According to DFT-PBEsol, MgSc2Zn (P4mm) has a stiffness matrix element C13 of 43.89 GPa, a stiffness matrix element C33 of 96.64 GPa, a stiffness matrix element C44 of 58.89 GPa, a Hill-averaged Poisson ratio of 0.237, a speed of sound (longitudinal, polycrystalline) of 5.438 km s⁻¹ and a transverse acoustic velocity v<sub>T</sub> in polycrystalline form of 3.193 km s⁻¹. According to DFT-PBEsol, Ti<sub>6</sub>Co<sub>7</sub> (No. 166) has a stiffness matrix element C13 of 132.1 GPa, a stiffness matrix element C33 of 310.9 GPa, a stiffness matrix element C44 of 63.59 GPa, a largest single-site spin moment (m<sub>max</sub>) of 0.659 μB, a Hill-averaged Poisson ratio of 0.311 and a speed of sound (longitudinal, polycrystalline) of 6.537 km s⁻¹. At the DFT-PBEsol level, AlZrTaO<sub>6</sub> (No. 102) shows a stiffness matrix element C13 of 146.0 GPa, a stiffness matrix element C33 of 475.6 GPa, a stiffness matrix element C44 of 108.6 GPa, a Hill-averaged Poisson ratio of 0.285, a speed of sound (longitudinal, polycrystalline) of 7.468 km s⁻¹ and a transverse acoustic velocity v<sub>T</sub> in polycrystalline form of 4.095 km s⁻¹. At the DFT-PBEsol level, Co<sub>5</sub>Si (No. 123) shows a stiffness matrix element C13 of 219.0 GPa, a stiffness matrix element C33 of 302.0 GPa, a stiffness matrix element C44 of 174.3 GPa, a largest single-site spin moment (m<sub>max</sub>) of 1.744 μB, a Hill-averaged Poisson ratio of 0.305 and a speed of sound (longitudinal, polycrystalline) of 6.665 km s⁻¹. At the DFT-PBEsol level, ordered In<sub>0.6</sub>Ga<sub>0.4</sub>P (No. 119) shows a stiffness matrix element C13 of 55.82 GPa, a stiffness matrix element C33 of 109.3 GPa, a stiffness matrix element C44 of 49.14 GPa, a Hill-averaged Poisson ratio of 0.276, a Vickers hardness (empirical model) of 5.788 GPa and a speed of sound (longitudinal, polycrystalline) of 5.205 km s⁻¹. According to DFT-PBEsol, Cd<sub>3</sub>Zn<sub>2</sub>SeTe<sub>4</sub> (No. 160) has a stiffness matrix element C13 of 30.57 GPa, a stiffness matrix element C33 of 80.88 GPa, a stiffness matrix element C44 of 15.28 GPa, a Hill-averaged Poisson ratio of 0.331, a speed of sound (longitudinal, polycrystalline) of 3.466 km s⁻¹ and a transverse acoustic velocity v<sub>T</sub> in polycrystalline form of 1.740 km s⁻¹. At the DFT-PBEsol level, Na<sub>3</sub>Ba<sub>3</sub>PBi<sub>2</sub> (No. 189) shows a stiffness matrix element C13 of 18.09 GPa, a stiffness matrix element C33 of 54.56 GPa, a stiffness matrix element C44 of 22.34 GPa, a Hill-averaged Poisson ratio of 0.234, a speed of sound (longitudinal, polycrystalline) of 3.211 km s⁻¹ and a transverse acoustic velocity v<sub>T</sub> in polycrystalline form of 1.891 km s⁻¹. According to rev-vdW-DF2, Zr<sub>2</sub>Sn<sub>2</sub>SSe<sub>7</sub> (No. 156) has a stiffness matrix element C13 of 12.10 GPa, a stiffness matrix element C33 of 33.92 GPa, a stiffness matrix element C44 of 10.44 GPa and a Hill-averaged Poisson ratio of 0.237. According to DFT-r2SCAN, Ir<sub>2</sub>CoNi (No. 119) has a stiffness matrix element C13 of 231.9 GPa, a stiffness matrix element C33 of 524.1 GPa, a stiffness matrix element C44 of 211.4 GPa, a Hill-averaged Poisson ratio of 0.275, a speed of sound (longitudinal, polycrystalline) of 5.660 km s⁻¹ and a transverse acoustic velocity v<sub>T</sub> in polycrystalline form of 3.153 km s⁻¹. According to DFT-PBEsol, Ir<sub>3</sub>Ni (No. 123) has a stiffness matrix element C13 of 248.0 GPa, a stiffness matrix element C33 of 467.3 GPa, a stiffness matrix element C44 of 241.9 GPa, a Hill-averaged Poisson ratio of 0.258, a speed of sound (longitudinal, polycrystalline) of 5.499 km s⁻¹ and a transverse acoustic velocity v<sub>T</sub> in polycrystalline form of 3.138 km s⁻¹. According to DFT-PBEsol, KRhSe<sub>2</sub> (No. 160) has a stiffness matrix element C13 of 34.40 GPa, a stiffness matrix element C33 of 76.12 GPa, a stiffness matrix element C44 of 25.19 GPa and a Hill-averaged Poisson ratio of 0.283. According to DFT-PBEsol, ordered Mg<sub>0.8</sub>Zn<sub>0.2</sub>Se (No. 160) has a stiffness matrix element C13 of 34.31 GPa, a stiffness matrix element C33 of 85.25 GPa, a stiffness matrix element C44 of 13.66 GPa, a Hill-averaged Poisson ratio of 0.352, a speed of sound (longitudinal, polycrystalline) of 4.467 km s⁻¹ and a transverse acoustic velocity v<sub>T</sub> in polycrystalline form of 2.135 km s⁻¹. At the DFT-PBEsol level, CdZn<sub>2</sub>SeTe<sub>2</sub> (No. 119) shows a stiffness matrix element C13 of 42.15 GPa, a stiffness matrix element C33 of 68.19 GPa, a stiffness matrix element C44 of 26.44 GPa, a Hill-averaged Poisson ratio of 0.324, a speed of sound (longitudinal, polycrystalline) of 3.681 km s⁻¹ and a transverse acoustic velocity v<sub>T</sub> in polycrystalline form of 1.879 km s⁻¹. According to DFT-PBEsol, Co<sub>4</sub>PtNi (No. 191) has a stiffness matrix element C13 of 136.3 GPa, a stiffness matrix element C33 of 439.3 GPa, a stiffness matrix element C44 of 44.16 GPa, a largest single-site spin moment (m<sub>max</sub>) of 1.783 μB, a Hill-averaged Poisson ratio of 0.338 and a speed of sound (longitudinal, polycrystalline) of 5.470 km s⁻¹. At the DFT-PBEsol level, NbNi<sub>8</sub> (No. 139) shows a stiffness matrix element C13 of 195.0 GPa, a stiffness matrix element C33 of 306.1 GPa, a stiffness matrix element C44 of 133.2 GPa, a largest single-site spin moment (m<sub>max</sub>) of 0.146 μB, a Hill-averaged Poisson ratio of 0.322 and a speed of sound (longitudinal, polycrystalline) of 6.149 km s⁻¹. According to DFT-PBEsol, La<sub>2</sub>CoCuO<sub>6</sub> (No. 148) has a stiffness matrix element C13 of 130.5 GPa, a stiffness matrix element C33 of 288.3 GPa, a stiffness matrix element C44 of 60.01 GPa, a largest single-site spin moment (m<sub>max</sub>) of 0.850 μB, a Hill-averaged Poisson ratio of 0.363 and a speed of sound (longitudinal, polycrystalline) of 5.860 km s⁻¹. At the N12 level, LiRhSe<sub>2</sub> (No. 164) shows a stiffness matrix element C13 of 37.93 GPa, a stiffness matrix element C33 of 66.67 GPa, a stiffness matrix element C44 of 32.92 GPa, a Hill-averaged Poisson ratio of 0.261, a speed of sound (longitudinal, polycrystalline) of 4.145 km s⁻¹ and a transverse acoustic velocity v<sub>T</sub> in polycrystalline form of 2.358 km s⁻¹. At the DFT-PBEsol level, CoPd<sub>4</sub>Al<sub>5</sub> (No. 123) shows a stiffness matrix element C13 of 164.2 GPa, a stiffness matrix element C33 of 189.4 GPa, a stiffness matrix element C44 of 95.79 GPa, a largest single-site spin moment (m<sub>max</sub>) of 0.514 μB, a Hill-averaged Poisson ratio of 0.362 and a speed of sound (longitudinal, polycrystalline) of 5.663 km s⁻¹. At the DFT-PBEsol level, Nb<sub>2</sub>Mn<sub>3</sub>Ge (No. 194) shows a stiffness matrix element C13 of 148.3 GPa, a stiffness matrix element C33 of 405.9 GPa, a stiffness matrix element C44 of 92.89 GPa, a largest single-site spin moment (m<sub>max</sub>) of 1.037 μB and a Hill-averaged Poisson ratio of 0.315. According to DFT-PBEsol, Cs<sub>2</sub>NiH<sub>4</sub> (No. 139) has a stiffness matrix element C13 of 10.15 GPa, a stiffness matrix element C33 of 27.88 GPa, a stiffness matrix element C44 of 5.97 GPa, a Hill-averaged Poisson ratio of 0.323, a speed of sound (longitudinal, polycrystalline) of 2.418 km s⁻¹ and a transverse acoustic velocity v<sub>T</sub> in polycrystalline form of 1.237 km s⁻¹. At the DFT-PBEsol level, BaCa<sub>2</sub>Mg (No. 123) shows a stiffness matrix element C13 of 14.36 GPa, a stiffness matrix element C33 of 25.28 GPa, a stiffness matrix element C44 of 13.61 GPa, a Hill-averaged Poisson ratio of 0.249, a speed of sound (longitudinal, polycrystalline) of 3.397 km s⁻¹ and a transverse acoustic velocity v<sub>T</sub> in polycrystalline form of 1.962 km s⁻¹. At the DFT-PBEsol level, Cs2SnCl2At2 (I4/mmm) shows a stiffness matrix element C13 of 4.47 GPa, a stiffness matrix element C33 of 24.85 GPa, a stiffness matrix element C44 of 1.20 GPa and a Hill-averaged Poisson ratio of 0.346. At the DFT-PBEsol level, MgCd<sub>2</sub>HgTe<sub>4</sub> (No. 160) shows a stiffness matrix element C13 of 27.14 GPa, a stiffness matrix element C33 of 64.14 GPa, a stiffness matrix element C44 of 11.55 GPa, a Hill-averaged Poisson ratio of 0.349, a speed of sound (longitudinal, polycrystalline) of 3.147 km s⁻¹ and a transverse acoustic velocity v<sub>T</sub> in polycrystalline form of 1.515 km s⁻¹. At the DFT-PBEsol level, Fe<sub>5</sub>CoPd<sub>2</sub>Ni<sub>2</sub> (No. 123) shows a stiffness matrix element C13 of 191.9 GPa, a stiffness matrix element C33 of 269.6 GPa, a stiffness matrix element C44 of 120.2 GPa, a largest single-site spin moment (m<sub>max</sub>) of 2.884 μB and a Hill-averaged Poisson ratio of 0.334.